## beta-beryllium dichloride
r2SCAN+rVV10 results
lattice thermal conductivity along a at 300 K by the Boltzmann equation in r2SCAN: 1.41 W/(m K)
lattice thermal conductivity along b at 300 K by the Boltzmann equation in r2SCAN: 1.41 W/(m K)
lattice thermal conductivity along c at 300 K by the Boltzmann equation in r2SCAN: 1.82 W/(m K)
free path beyond which half of the heat is carried at 300 K by the Boltzmann equation in r2SCAN: 21.7 nm
mean lattice thermal conductivity with one isotope of each element at 300 K by the Boltzmann equation in r2SCAN: 1.57 W/(m K)
share of the heat-carrying phonons' scattering that is by four-phonon collisions at 300 K by the Boltzmann equation in r2SCAN: 9.0 %

## Sr3LaBi3 (space group C2)
AMSET without the carriers' screening of phonons (r2SCAN's bands fitted to HSE06's, with spin-orbit coupling) results
mobility of electrons at 600 K by AMSET: 4 cm²/(V s)
peak power factor with electrons at 600 K by AMSET: 7.2 μW/(cm K²)
Seebeck coefficient with 10¹⁹ electrons per cm³ at 600 K by AMSET: -134 μV/K
peak figure of merit with electrons at 600 K for an assumed lattice: 0.38
mobility of electrons at 600 K by AMSET along the second-best axis: 2 cm²/(V s)
rate at which polar phonons scatter electrons in the pure crystal at 600 K: 287.6 per ps

## Li2 Nb4 O11 (space group No. 161)
HSE06 results
remark: without LO-TO splitting
top optical phonon: 898 cm⁻¹

## Cr1 O8 Rb1 Ti1 V2 (space group No. 8)
r2SCAN results
shear modulus: 62 GPa
Young's modulus: 164 GPa

## Li1 Se2 Ta1 (space group No. 166), temperature: 300, bands: hse06, carriers: holes, doping: 19
AMSET without the carriers' screening of phonons (r2SCAN's bands fitted to HSE06's, with spin-orbit coupling) results
mobility of holes at 300 K by AMSET: 137 cm²/(V s)
mobility of holes at 300 K by AMSET along the second-best axis: 145 cm²/(V s)
share of polar phonons in the pure crystal's scattering of holes at 300 K: 94 %
rate at which polar phonons scatter holes in the pure crystal at 300 K: 19.3 per ps
mobility with 10¹⁹ holes per cm³ at 300 K by AMSET: 70 cm²/(V s)
conductivity with 10¹⁹ holes per cm³ at 300 K by AMSET: 113 S/cm

## N1 Sc3 Zr5 (space group No. 156)
r2SCAN results
remark: the magnetic order is undecided
net moment: 0.16 μB per atom

## Hf6 S1 Te2 (space group No. 164)
anisotropic Eliashberg theory in r2SCAN results
superconducting temperature by anisotropic Eliashberg theory in r2SCAN: 0.0 K

## Cr1 Lu1 Mg1 O4 (space group No. 74)
r2SCAN results
density: 6.30 g/cm³
energy above competing phases: 119 meV/atom
cohesive energy: 5.99 eV/atom

## S1 Sn2 Te1 (space group No. 31), temperature: 900, bands: hse06, carriers: holes, doping: 19
perturbation theory (r2SCAN) results
electronic permittivity, as AMSET was given it: 16.5

## CoMn2N3 (space group Imm2)
r2SCAN results
mean ε2 of the transitions between bands from 800 to 2500 nm: 23.5
mean absorption of a small sphere in water from 700 to 1350 nm: 7.4 μm² per μm³
mean absorption of a small sphere in water from 400 to 700 nm: 16.6 μm² per μm³

## Ge2 Si1 (space group No. 138)
r2SCAN results
density: 4.25 g/cm³
energy above competing phases: 51 meV/atom
cohesive energy: 4.09 eV/atom

## Gd2Hf4O11 (space group Cm)
HSE06, on the structure from r2SCAN results
electronic permittivity: 4.20

## P2 S7 Tb8 (space group No. 162)
r2SCAN results
contrast of the reflectance between polarisations at 555 nm: 0 points

## Sr9As4O3 (space group Cmc21), no spin
r2SCANh results
theoretical band gap: 2.09 eV

## VO (vanadium(II) oxide) (space group No. 59)
r2SCAN+U results
shear modulus: 105 GPa
Young's modulus: 264 GPa

## Ba2MnO4 (space group I4/mmm)
Boltzmann equation in r2SCAN+U results
share of the lattice thermal conductivity that is tunnelling between modes at 300 K by the Boltzmann equation in r2SCAN+U: 6.22 %
mean width of the phonons, as a share of their frequency, in r2SCAN+U at 300 K: 3.2 %